Computed values

Within r2SCAN+rVV10, RuC<sub>3</sub>O<sub>3</sub>Br<sub>2</sub> (space group C2/m) is found to have an elastic constant (C11) of 20.6 GPa, an elastic constant (C12) of 6.1 GPa, an elastic constant (C13) of 10.7 GPa, an elastic constant (C22) of 25.7 GPa, an elastic constant (C23) of 8.6 GPa and an elastic constant (C33) of 20.5 GPa. Rb2WCl6 (space group C2/m) was studied in r2SCAN+U+rVV10, where its elastic constant (C11) equals 32.6 GPa, its elastic constant (C12) equals 13.7 GPa, its elastic constant (C13) equals 10.5 GPa, its elastic constant (C22) equals 34.2 GPa, its elastic constant (C23) equals 9.0 GPa and its elastic constant (C33) equals 36.5 GPa. C<sub>16</sub>H<sub>12</sub>N<sub>2</sub>NiO<sub>5</sub> (space group P-1) was studied in r2SCAN+rVV10, where its elastic constant (C45) equals -6.7 GPa, its elastic constant (C46) equals -3.3 GPa and its elastic constant (C56) equals 0.9 GPa. Ca<sub>2</sub>AgAl<sub>6</sub> (space group C2/m) was studied in r2SCAN meta-GGA, where its elastic constant (C11) equals 110 GPa, its elastic constant (C12) equals 36.0 GPa, its elastic constant (C13) equals 43.1 GPa, its elastic constant (C22) equals 118 GPa, its elastic constant (C23) equals 45.5 GPa and its elastic constant (C33) equals 110 GPa. ScMgAuGa (space group F-43m) was studied in r2SCAN meta-GGA, where its elastic constant (C11) equals 111 GPa, its elastic constant (C12) equals 79.6 GPa and its elastic constant (C44) equals 59.9 GPa. C<sub>16</sub>H<sub>38</sub>Br<sub>2</sub>N<sub>2</sub>O<sub>2</sub> (space group P-1) was studied in r2SCAN+rVV10, where its elastic constant (C24) equals -1.8 GPa, its elastic constant (C25) equals 0.0 GPa, its elastic constant (C26) equals 0.1 GPa, its elastic constant (C34) equals 2.6 GPa, its elastic constant (C35) equals 2.3 GPa and its elastic constant (C36) equals 3.0 GPa. Within r2SCAN meta-GGA, Mn<sub>3</sub>Fe<sub>3</sub>Ga<sub>2</sub> (space group Pmmm) is found to have an elastic constant (C11) of 152 GPa, an elastic constant (C12) of 125 GPa, an elastic constant (C13) of 82.8 GPa, an elastic constant (C22) of 161 GPa, an elastic constant (C23) of 77.5 GPa and an elastic constant (C33) of 210 GPa. CaZn<sub>2</sub>Al (space group Cmcm) was studied in r2SCAN meta-GGA, where its elastic constant (C44) equals 40.9 GPa, its elastic constant (C55) equals 52.8 GPa and its elastic constant (C66) equals 35.4 GPa. CaY<sub>2</sub>Co<sub>4</sub>Ga<sub>2</sub> (space group C2/m) was studied in r2SCAN meta-GGA, where its elastic constant (C11) equals 133 GPa, its elastic constant (C12) equals 38.6 GPa, its elastic constant (C13) equals 45.0 GPa, its elastic constant (C22) equals 177 GPa, its elastic constant (C23) equals 70.5 GPa and its elastic constant (C33) equals 161 GPa. Within r2SCAN meta-GGA, LaAgPF (space group P4/nmm) is found to have an elastic constant (C11) of 186 GPa, an elastic constant (C12) of 61.3 GPa, an elastic constant (C13) of 70.5 GPa, an elastic constant (C33) of 129 GPa, an elastic constant (C44) of 54.4 GPa and an elastic constant (C66) of 52.5 GPa. Within r2SCAN+U+rVV10, CoAu<sub>2</sub>F<sub>8</sub> (space group C2/m) is found to have an elastic constant (C46) of -0.5 GPa. Cs3SbS4·H2O (space group P21/c) was studied in r2SCAN+rVV10, where its elastic constant (C11) equals 35.4 GPa, its elastic constant (C12) equals 10.8 GPa, its elastic constant (C13) equals 10.2 GPa, its elastic constant (C22) equals 24.8 GPa, its elastic constant (C23) equals 12.9 GPa and its elastic constant (C33) equals 25.0 GPa.